Simulation summary

PBEsol predicts that Pt6CuSb (space group Fm-3m) has a D(E) averaged from about 0.4 eV below to about 0.4 eV above E$_{F}$ of 0.747 states/eV per atom.

LDA gives CrV$_{3}$ (space group C2/m) a D(E) averaged from about 0.4 eV below to about 0.4 eV above E$_{F}$ of 1.217 states/eV per atom.

r²SCAN predicts that Pt at a substitutional site in bcc V (3.12% Pt doping) has a D(E) averaged from about 0.4 eV below to about 0.4 eV above E$_{F}$ of 1.429 states/eV per atom.

vdW-DF2 predicts that Nb2AgF12 (space group P-1) has a D(E) averaged from about 0.4 eV below to about 0.4 eV above E$_{F}$ of 0.203 states/eV per atom.

PBEsol predicts that Sb replacing Sn (next to 2 Ge and 2 Sn) in ordered Sn$_{0.4}$Ge$_{0.6}$ (space group C2) (1 of 12 replaced) has a D(E) averaged from about 0.4 eV below to about 0.4 eV above E$_{F}$ of 0.184 states/eV per atom.

optB88-vdW predicts that As$_{4}$HfLa$_{4}$O$_{4}$Ru$_{2}$Zr (space group I$\bar{4}$2m) has a D(E) averaged from about 0.4 eV below to about 0.4 eV above E$_{F}$ of 0.283 states/eV per atom.

LDA predicts that Co$_{2}$GaOs$_{2}$ (space group Cm) has a D(E) averaged from about 0.4 eV below to about 0.4 eV above E$_{F}$ of 1.105 states/eV per atom.

HSEsol gives a neutral In-on-Al antisite in InAlPSb (space group P21/m) (32-atom cell) a D(E) averaged from about 0.4 eV below to about 0.4 eV above E$_{F}$ of 0.231 states/eV per atom.

PBEsol gives a neutral Sc vacancy in Sc4MoAl3 (space group I4/mmm) (32-atom cell) a D(E) averaged from about 0.4 eV below to about 0.4 eV above E$_{F}$ of 0.758 states/eV per atom.

BLYP predicts that La$_{5}$S$_{2}$Se$_{2}$Tl (space group Cm) has a D(E) averaged from about 0.4 eV below to about 0.4 eV above E$_{F}$ of 0.550 states/eV per atom.

r²SCAN predicts that GePt$_{2}$ (space group I4/mmm) has a D(E) averaged from about 0.4 eV below to about 0.4 eV above E$_{F}$ of 0.270 states/eV per atom.

r²SCAN gives Hf2Ge (space group I4/mcm) a D(E) averaged from about 0.4 eV below to about 0.4 eV above E$_{F}$ of 0.368 states/eV per atom.

LDA gives Au$_{2}$Ni$_{7}$ (space group P$\bar{3}$1m) a D(E) averaged from about 0.4 eV below to about 0.4 eV above E$_{F}$ of 1.582 states/eV per atom, a spin polarization near E$_{F}$ of -58.04 % and a maximum spin magnetic moment on a single atom of 0.615 μB.

r²SCAN predicts that Mo$_{3}$S$_{2}$Se$_{4}$TaTe$_{2}$ (space group Cm) has a D(E) averaged from about 0.4 eV below to about 0.4 eV above E$_{F}$ of 0.324 states/eV per atom.

HSE06 predicts that a neutral Ba monovacancy (site 4 of 4) in AlAu$_{3}$Ba$_{4}$ (space group Pmm2) (supercell of 32 atoms) has a D(E) averaged from about 0.4 eV below to about 0.4 eV above E$_{F}$ of 0.606 states/eV per atom.

TM predicts that Cr replacing Ti in L12 Ir$_{3}$Ti (1 of 8 replaced) has a D(E) averaged from about 0.4 eV below to about 0.4 eV above E$_{F}$ of 0.667 states/eV per atom.